DFT results

Task: estimate the r2SCAN result for CaPd5 (P6/mmm) (remark: not checked against measurements).
Answer: a-axis ρ₀λ figure of merit in the constant-mean-free-path approximation 12.3 ×10⁻¹⁶ Ω m², ρ₀λ product along c (constant mean free path approximation) 6.69 ×10⁻¹⁶ Ω m² and direction-averaged ρ₀λ product (constant mean free path approximation) 9.60 ×10⁻¹⁶ Ω m²

Q: What does rev-vdW-DF2 give for an ordered monolayer of the carboxylic acid C9H18O2 (R-COOH → RCOO* + H*, R = octyl, H* on a surface anion) on clean α-Al₂O₃(0001) surface (molecules packed at 3.41 per nm², 2 to a cell) (remark: this kind of calculation missed its lab check; such tilts were far too large)?
A: The average angle between the molecular tails and the surface normal is 54 degrees.

Q: What does r2SCAN with half a core hole give for an O atom (of a hydroxyl; neighbours Ga at 1.97 Å (which has 4 O), In at 2.24 Å (5 O), Zn at 2.31 Å (5 O); H at 0.966 Å; 0.97 Å from the defect) at interstitial H (charge +1; as a hydroxyl; nearest metals Ga at 2.4 Å, In at 2.6 Å, Zn at 2.8 Å, Ga at 3.2 Å and Zn at 3.3 Å) in amorphous InGaZnO4 of low density (4.75 g/cm³) (1 eV broadening, energy scale calibrated to ZnO's measured peak) (remark: not checked against measurements; a learned potential made the glass)?
A: The O K-edge σ_abs at peak 1 of 4 is 1.20 Mb, the peak absorption cross section at the oxygen K edge (2nd peak out of 4) is 0.96 Mb, the absolute height of the 3rd of 4 oxygen K-edge absorption peaks is 1.21 Mb and the σ_peak (O K-edge, peak 4 of 4) is 0.48 Mb.

Q: What does r2SCAN+rVV10 give for a 6-atom rhodium cluster on oxygen-covered Ru(0001) (1/4 monolayer, hcp hollows, 2×2) (lowest-lying isomer found, unreacted with the support) (remark: this method missed its lab check; a larger cell may hold a lower, longer shape; rests on an intact structure that is metastable against reacting with the surface; the slab's magnetism may be an artefact)?
A: The E_form per atom (vs. bulk metal) is 1.00 eV, the energy released per atom on forming the adsorbed cluster from free gas-phase atoms (positive if exothermic) is 4.79 eV, the ΔE of fission into supported clusters of size 4 and 2 is 1.53 eV and the ΔE of fission into supported clusters of size 3 and 3 is 1.13 eV.

Task: estimate the PBEsol + Boltzmann transport with electron-phonon scattering result for bct In.
Answer: ρph along the a axis at 295 K 7.01 micro-ohm cm, ρph along the c axis at 295 K 7.09 micro-ohm cm, phonon-limited resistivity 3/Tr(σ) at 295 K 7.04 micro-ohm cm and λ_mfp at 295 K, from ρλ/ρe-ph 10.4 nm

Q: What does PBE0-D3(BJ) give for the gas-phase reaction Ta(OEt)5 + HF → TaF(OEt)4 + EtOH (remark: not checked against measurements)?
A: The ΔH_rxn at 298 K is -41.4 kJ mol⁻¹ and the ΔS_rxn at 298 K and 1 bar is 51 J/(mol K).

Task: estimate the ωB97M-V with measured sublimation enthalpies result for the reaction 1/3 [CuCl]3(g) + 1/3 NH3(g) → Cu(s) + 1/6 N2(g) + HCl(g) (remark: this method missed its lab check).
Answer: 298 K reaction enthalpy 0.14 eV

Task: estimate the RPBE result for the Si surface vacancy on MnP-structured RhSi(011) with Si termination (unreconstructed surface, lowest-energy termination) (remark: the same calculation in r2SCAN missed its lab check on pure metals' adatoms).
Answer: activation energy for migration along [100] 2.21 eV, diffusion activation energy parallel to [100], including the defect formation energy, for the stoichiometric crystal at 300 °C 3.37 eV, diffusion barrier Em perpendicular to [100] 1.50 eV and effective diffusion barrier across [100], formation energy plus migration barrier, stoichiometric crystal at 300 °C 2.66 eV

Q: What does r2SCAN give for shear displacement of 1/6[11-2] across the (111) slip plane in Ge (Fd-3m, No. 227) (glide set, n-type, free carriers 2×10²⁰ /cm³)?
A: The Burgers vector magnitude of the slip is 2.318 Å.

Task: estimate the r2SCAN+rVV10 result for BH₃ adsorbate on a clean CoSi₂(111) substrate ending in a Si/Co/Si trilayer (molecular adsorption, coverage 0.91 nm⁻²).
Answer: length of the shortest adsorbate-to-surface B-Co bond 2.29 Å, length of the shortest adsorbate-to-surface B-Si bond 2.04 Å, length of the shortest adsorbate-to-surface H-Co bond 1.58 Å and maximum adsorption-induced B–H bond length change 0.197 Å

Task: estimate the RPBE + defect scattering theory result for V_Si in Rh2 Si1 (Pnma, No. 62) (remark: not checked against measurements).
Answer: orientationally averaged specific residual resistivity (dilute limit) 28.0 μΩ cm per at.%

Task: estimate the ωB97M-V//ωB97X-D3(BJ) result for the gas-phase protolysis MoO2Br2 + CH3OH → MoO2(CH3O)Br + HBr (remark: this method missed its lab check on activation energies).
Answer: H(TS) − H(separated reactants) at 298 K on the singlet (S = 0) surface 32.1 kJ mol⁻¹

Task: estimate the PBE0-D3(BJ) on r2SCAN+rVV10 geometries result for one H2O molecule in amorphous hydrogenated silicon with 10 at.% hydrogen content (simulated as H₁₂Si₁₀₈) (lowest-energy site in one cell, centered 2.66 Å from the nearest atom of the pristine glass, shortest H–H contact 1.77 Å) (remark: not checked against measurements; a learned potential made the glass; bonds of the glass change; for the intact gas, which may also react with the glass).
Answer: energy of solution from the gas phase (negative if energetically favourable) -0.55 eV

Task: estimate the rev-vdW-DF2 result for C2/Co(0001).
Answer: d(C_ads–Co_surf), shortest 1.87 Å and r(C–C) within the adsorbate 1.34 Å

Task: estimate the HSE06 on r2SCAN geometries result for a Zn atom (bonded to 4 O at 1.93 to 1.99 Å) in amorphous oxide with a metal composition of In:Ga:Zn = 1:1:4 (undefected host, quenched structure no. 2) (remark: such values missed their lab check; a learned potential made the glass).
Answer: C_Q(⁶⁷Zn) 10.4 MHz

Task: estimate the LC-ωPBE-D3(BJ)/SMD//B3LYP-D4 with no outer waters result for the complex formation equilibrium [Ru(H₂O)₆]³⁺ + C₂H₆O₇P₂²⁻ ⇄ [Ru(C₂H₆O₇P₂)(H₂O)₄]⁺ + 2 H₂O in aqueous medium (ligand, in any protonation state: 1-hydroxyethane-1,1-diphosphonate) (remark: the same calculation in ωB97M-V/SMD missed its lab check; the method's mean absolute error on like measurements is 8.8 log units).
Answer: log K for binding at 25 °C 26.6

Task: estimate the RPBE on rescaled rev-vdW-DF2 geometries result for substitutional As on the Si site 3.1 Å below the Ni-terminated δ-Ni₂Si(100) surface (unit cell with b < a < c) (remark: the same calculation in rev-vdW-DF2 missed its lab check on pure metals; the clean slab may be magnetic; run without spin, though it may be magnetic).
Answer: ΔE_sub (As from AsH₃(g) − 3/2 H₂(g), Si to Si(s)) 0.69 eV

Task: estimate the r2SCAN result for the 30° Shockley partial dislocation in Te1 Zn1 (F-43m, No. 216) (slip vector 1/6⟨112⟩ on (111), dislocation line ∥ ⟨110⟩, minimum-energy core of those found, 21 Å between the two cores of the dipole) (remark: not checked against measurements).
Answer: shortest Zn–Te bond at the Te dislocation core 2.56 Å and length of the most extended zinc–tellurium bond at the tellurium core 2.75 Å

Q: What does rev-vdW-DF2 on r2SCAN+rVV10 geometries give for one H2O molecule in hydrogenated amorphous silicon carbon nitride (SiCN:H) with 21 at.% H (model composition Si₄₆N₃₂C₂₆H₂₈) (lowest-energy site in one cell, centered 2.05 Å from the nearest atom of the pristine glass, shortest H–H contact 2.00 Å) (remark: not checked against measurements; the glass is a bond-switching model; for the intact gas, which may also react with the glass)?
A: The energy of solution from the gas phase (negative if energetically favourable) is -0.61 eV.

Q: What does ωB97M-V//ωB97X-D3(BJ) give for gaseous O2 (name: oxygen) (remark: the singlet is spin-contaminated, so the true gap is probably about twice this)?
A: The E(singlet) − E(triplet) is 0.54 eV.

Q: What does r2SCAN+rVV10 give for molybdenum (100) surface, bare before adsorption, with 10.1 × 10¹⁴ F atoms/cm² adsorbed (0.79 nm² surface cell) (remark: r2SCAN+rVV10's magnetism here may be an artefact)?
A: The number of cleaved back bonds in the supercell is 0.0.

Task: estimate the RPBE on rescaled rev-vdW-DF2 geometries result for the Ge_Si defect at a site 4.2 Å beneath the Ru/Si-terminated (110) surface of CsCl-structured RuSi (remark: the same calculation in rev-vdW-DF2 missed its lab check on pure metals).
Answer: substitution energy of Ge for Si relative to bulk Ge and bulk Si 0.98 eV

Task: estimate the r2SCAN+rVV10 result for MoO2Cl2 adsorbed on bare tetragonal W2N(001), of the β-Mo2N type (1.46 nm² supercell) (remark: the slab has a lower form).
Answer: Δμ per cell on adsorption (positive for positive end outward) -0.25 e Å, ΔΦ 0.30 eV, adsorption-energy ZPE correction 0.04 eV and ΔS_ads (harmonic, 250 °C, 1 bar) -220 J/(mol K)

Q: What does HSE06 give for Pt_Si in α-quartz SiO₂ (P3₂21, No. 154) (energetically preferred configuration in each charge state) (remark: a doubtful state; the supercell may bias an open shell's anisotropy; depends on the cell's size; not checked against measurements)?
A: The CTL (0/-1) referenced to the valence band edge, cell volume changed hydrostatically by -1.5% is 3.306 eV, the CTL (0/-1) referenced to the valence band edge, cell volume changed hydrostatically by +1.5% is 3.226 eV, the ε(0/-1) − E_VBM at -2% biaxial (001) strain is 3.356 eV, the ε(0/-1) − E_VBM at +2% biaxial (001) strain is 3.155 eV, the (0/-1) charge transition level above the VBM at -1% strain under uniaxial stress along [100], most favorable defect orientation is 3.266 eV and the (0/-1) charge transition level above the VBM at +1% strain under uniaxial stress along [100], most favorable defect orientation is 3.220 eV.

Task: estimate the PBEsol result for randomly placed Sc atoms on Al sites in Al2Sc (Fd-3m) (5.9 per 100 lattice sites, or 9% of the Al sites).
Answer: density of states at the Fermi level 0.71 states/(eV atom)

Q: What does HSE06 give for P on O's site in alpha-Ga2O3 (R-3c) (charge -1)?
A: The minimum principal value of the onsite force-constant tensor Φii of the phosphorus atom is 14.2 eV/Å², the on-site force constant of P along the intermediate principal axis is 26.7 eV/Å² and the maximum principal value of the onsite force-constant tensor Φii of the phosphorus atom is 33.9 eV/Å².

Q: What does harmonic transition-state theory on rev-vdW-DF2 give for CH₃CH₂OH* + F* -> CH₃CH₂O* + HF* on Ir (111) (remark: this method missed its lab check on barriers; a lower minimum lies just before the saddle)?
A: The log10 of the forward rate constant in site⁻¹ s⁻¹ at 200 °C and unit coverages is 12.9, the log10 of the forward rate constant in site⁻¹ s⁻¹ at 300 °C and unit coverages is 13.1 and the log10 of the forward rate constant in site⁻¹ s⁻¹ at 400 °C and unit coverages is 13.1.

Task: estimate the r2SCAN+rVV10 result for wurtzite Al₀.₇₅Sc₀.₂₅N with 16.7% La on the cation sublattice ((0001) film with εxx = εyy = 0% in the film plane, one Al₂₈Sc₁₂La₈N₄₈ SQS supercell, all dipoles reversed together via the layered hexagonal structure).
Answer: average displacement of the anions with respect to the cations 1.115 Å and effective anion charge averaged over the switching path -2.97 e

Q: What does PBEsol (partly with r2SCAN force constants) + T-matrix and Boltzmann transport give for Ni_In in bixbyite In₂O₃ (+1 charge state on the S₆ indium site, excluding phonon scattering by free carriers) (remark: the same calculation in r2SCAN missed its lab check on dopants that give free carriers; the defect's scattering is probably a little low; the change in the bonds probably reaches beyond the atoms calculated)?
A: The critical defect concentration for a 10% drop in κL at room temperature is 1.4e+20 per cm³.

Q: What does ωB97M-V//ωB97X-D3(BJ) give for the gas-phase dissociation GeH(OMe)3⁻ → Ge(OMe)3 + H⁻ (remark: not checked against measurements; the ion is at best metastable)?
A: The energy of dissociation at 0 K is 2.44 eV.

Task: estimate the HISS + transition-state theory with a kT/h prefactor result for an As dangling bond (backed by one As, one Ga and one In) near the interface of Al2O3 on As-terminated In0.5Ga0.5As(001) (1.3 Å into the In0.5Ga0.5As from interface 1, the upper As-terminated (001) face of In0.5Ga0.5As against Al2O3, total charge 0, reaction: As-H + H2O → As-OH + H2) (remark: one path at one site in one model; an end point may not be fully relaxed; more than one step, with one saddle converged; not checked against measurements).
Answer: lg(kf/s⁻¹), ZPE-corrected, at 125 °C -9.1, lg(kf/s⁻¹), ZPE-corrected, at 400 °C 0.1, log10 of the reverse-reaction rate per second with zero-point vibrational energy correction, 125 °C -2.1 and log10 of the reverse-reaction rate per second with zero-point vibrational energy correction, 400 °C 4.3

Q: What does r2SCAN give for polar orthorhombic (Pca21) HfO₂ with Gd on 12.5% of the cation sites and Nb on 12.5% of the cation sites (zero external stress, one Hf₂₄Gd₄Nb₄O₆₄ SQS supercell, one domain, index 1 for the long axis and 3 for the polar axis, pointing along P relative to fluorite) (remark: not checked against measurements)?
A: The elastic constant C11 is 300 GPa, the elastic constant C22 is 375 GPa, the elastic constant C33 is 363 GPa, the elastic constant C23 is 120 GPa, the elastic constant C13 is 84 GPa and the elastic constant C12 is 113 GPa.